transition-state theory on rev-vdW-DF2//r²SCAN+rVV10 gives the reaction O-H* + HfCl4 → O-HfCl3* + HCl at a full inhibitor layer of benzoic acid (bound by PhCOOH + OH* → C7H5O2* + H2O; 5.0 per nm²), less one molecule per cell, on amorphous HfO2 surface with an OH density of 6.7 nm⁻² (1.19 nm² slab cell, gas phase at 10 Pa) (remark: not checked against measurements; a higher saddle may lie on the way; a surface atom is drawn up, over an unknown barrier; an unconfirmed saddle; one patch of a glass that a learned potential made; the inhibitors move aside, over an unknown barrier; with estimated vibrations) a lg(r_net / s⁻¹) per site, competing pathways excluded, T = 150 °C of -6.5, a lg(r_net / s⁻¹) per site, competing pathways excluded, T = 250 °C of -5.4 and a lg(r_net / s⁻¹) per site, competing pathways excluded, T = 350 °C of -4.6. transition-state theory on rev-vdW-DF2//r²SCAN+rVV10 predicts that the reaction Ru(acac)2(CO)2 → Ru(acac)2(CO)* + CO* (Ru(acac)2(CO)2 = bis(acetylacetonato)dicarbonylruthenium) at a full inhibitor layer of acetic acid (bound by AcOH → C2H3O2* + ½ H2; 7.6 per nm²) on clean (0001) surface of ruthenium (1.57 nm² slab cell, gas phase at 10 Pa) (remark: not checked against measurements; from a constrained structure, not a true saddle; its electronic state is in doubt; the final products' energy is unknown; the inhibitors move aside, over an unknown barrier; with estimated vibrations) has a lg(r_net / s⁻¹) per site, competing pathways excluded, T = 150 °C of -72.4, a lg(r_net / s⁻¹) per site, competing pathways excluded, T = 250 °C of -59.3 and a lg(r_net / s⁻¹) per site, competing pathways excluded, T = 350 °C of -50.3. transition-state theory on optB88-vdW//r²SCAN+rVV10 gives the reaction [C6H12BO2]* + HfCl4 → Cl* + [C6H12BO2]HfCl3* at a full inhibitor layer of pinacolborane (bound by HBpin → BC6H12O2* + ½ H2; 2.7 per nm²) on bare W(110) (1.48 nm² cell, gas at 10 Pa) (remark: not checked against measurements; from a constrained structure, not a true saddle; the top may be a constrained point on the way into the layer; with estimated vibrations) a lg(r_net / s⁻¹) per site, competing pathways excluded, T = 150 °C of -23.6, a lg(r_net / s⁻¹) per site, competing pathways excluded, T = 250 °C of -19.2 and a lg(r_net / s⁻¹) per site, competing pathways excluded, T = 350 °C of -16.3. transition-state theory on optB88-vdW//r²SCAN+rVV10 gives the reaction O-H* + CoCp(CO)2 → O-Co(CO)2* + CpH (CoCp(CO)2 = dicarbonyl(cyclopentadienyl)cobalt) at a full inhibitor layer of acetic acid (bound by AcOH + OH* → C2H3O2* + H2O; 0.7 per nm²) on methylated amorphous SiO2 as a model for SiOCH, with 2.8 Si–CH3 nm⁻² and 1.4 OH nm⁻² (1.45 nm² slab cell, gas phase at 10 Pa) (remark: not checked against measurements; one patch of a glass that a learned potential made; the slab may have a lower form; with estimated vibrations) a lg(r_net / s⁻¹) per site, competing pathways excluded, T = 150 °C of -19.1, a lg(r_net / s⁻¹) per site, competing pathways excluded, T = 250 °C of -15.6 and a lg(r_net / s⁻¹) per site, competing pathways excluded, T = 350 °C of -13.3. transition-state theory on r²SCAN+rVV10 gives the reaction MoCl5 → MoCl4* + Cl* at a full inhibitor layer of benzaldehyde (bound by benzaldehyde → benzaldehyde*; 2.2 per nm²), less one molecule per cell, on pristine (100) surface of TiN (1.78 nm² slab cell, gas phase at 10 Pa) (remark: not checked against measurements; an unconfirmed saddle; its electronic state is in doubt; other bonds change too; the inhibitors move aside, over an unknown barrier; the product can fall back, so it assumes a further step that takes 1 s; with estimated vibrations) a lg(r_net / s⁻¹) per site, competing pathways excluded, T = 250 °C of 0.1, a lg(r_net / s⁻¹) per site, competing pathways excluded, T = 400 °C of 0.2 and a lg(r_net / s⁻¹) per site, competing pathways excluded, T = 550 °C of 0.2. transition-state theory on rev-vdW-DF2//r²SCAN+rVV10 gives the reaction Hf(NMe2)4 → C8H23HfN4* + H* (by C-H scission; Hf(NMe2)4 = tetrakis(dimethylamido)hafnium) at a full inhibitor layer of butanethiol (bound by BuSH → C4H9S* + ½ H2; 5.9 per nm²) on clean (100) surface of copper (1.01 nm² slab cell, gas phase at 10 Pa) (remark: not checked against measurements; a surface atom is drawn up, over an unknown barrier; from a constrained structure, not a true saddle; the final products' energy is unknown; with estimated vibrations) a lg(r_net / s⁻¹) per site, competing pathways excluded, T = 150 °C of -48.1, a lg(r_net / s⁻¹) per site, competing pathways excluded, T = 250 °C of -39.9 and a lg(r_net / s⁻¹) per site, competing pathways excluded, T = 350 °C of -34.3.